- Sc2NiGa3 [Cm, monoclinic]: r2SCAN V/N 16.7 Å³/atom
- silver thioarsenate (Ag3AsS4) [P-43m, cubic]: r2SCAN compression modulus 56 GPa